Compound, Space group, Case, Functional, Result
L10 AuCu, P4/mmm, "Ni_Cu defect, site fraction 1/16", GGA-PBE, lattice constant a 2.881 Å; lattice constant c 3.648 Å; mean distance from the doped site to its 12 nearest neighbours 2.770 Å; change in volume per atom -0.274 %
BaSrTi₂O₆, Pm, -, GGA-PBEsol, lattice constant a 3.928 Å; lattice constant b 7.851 Å; lattice constant c 3.977 Å